[r²SCAN+rVV10] a-HfO₂ with a surface OH coverage of 6.7 per nm², reaction CHO2* + H2O → HCOOH + OH* at a full inhibitor layer of HCOOH (bound by HCOOH + OH* → CHO2* + H2O; 6.7 per nm²), surface cell area 1.19 nm² (remark: one patch of a glass that a learned potential made): length of the O-Hf bond created by the reaction, measured in the product = 2.16 Å
[transition-state theory on r²SCAN+rVV10] W(110) surface covered by half a monolayer of oxygen on triply coordinated sites in a (2×1) pattern, MoO2Cl2 adsorbed on a full inhibitor layer of (dimethylamino)trimethylsilane (bound by SiMe3(NMe2) → SiC3H9* + C2H6N*; 1.2 per nm²), less one molecule per cell,, surface cell area 1.70 nm², p = 10 Pa (remark: not checked against measurements; with estimated vibrations): log10 of the fractional coverage of physisorbed or chemisorbed intact molecules in equilibrium with the gas at 400 °C, not counting reactions = 0.0
[transition-state theory on rev-vdW-DF2//r²SCAN+rVV10] clean Co(0001) surface, reaction CoCp2 → C10H9Co* + H* (by C-H scission; CoCp2 = bis(cyclopentadienyl)cobalt) at a full inhibitor layer of acetic acid (bound by AcOH → C2H3O2* + ½ H2; 6.8 per nm²), surface cell area 1.47 nm², p = 10 Pa (remark: not checked against measurements; an unconfirmed saddle; its electronic state is in doubt; the inhibitors move aside, over an unknown barrier; with estimated vibrations): Arrhenius parameter E_a for the rate constant from the adsorbed state at 250 °C = 2.50 eV, common logarithm of the forward reaction rate coefficient (per second, from the adsorbed state) at 250 °C = -12.9, lg(k_rev/s⁻¹), T = 250 °C = 6.8, log10 of the reaction probability per surface collision at 250 °C = -27.7
[transition-state theory on HSE06-D3(BJ)//r²SCAN+rVV10] amorphous SiO2 with 4.1 OH per nm², HfCl4 adsorbed on a full inhibitor layer of phenol (bound by phenol + OH* → C6H5O* + H2O; 4.1 per nm²), 1.45 nm² cell (remark: not checked against measurements; one patch of a glass that a learned potential made; the slab has a lower form; with estimated vibrations): k_B T² d ln k_des/dT for molecular desorption at 250 °C = 0.57 eV, log10 of the rate coefficient for molecular desorption in s⁻¹ at 150 °C = 9.7, log10 of the rate coefficient for molecular desorption in s⁻¹ at 250 °C = 11.0, log10 of the rate coefficient for molecular desorption in s⁻¹ at 350 °C = 11.8